Calculated properties

Crystal; Case; Functional; Remark; Vertical ionization energy [eV]; Adiabatic ionization energy (AIE) [eV]
gaseous Mo(PhEt)2; name: bis(ethylbenzene)molybdenum; PBE0-D3(BJ)//ωB97X-D3(BJ); not checked against measurements; 5.09; 5.13